## InGaNSb in Pmn2$_{1}$
PET-OMat-S (machine-learned potential) results
volume: 21.9 Å³ per atom

## Al6N2PAs3 in P3m1
r2SCAN results
volume: 18.0 Å³ per atom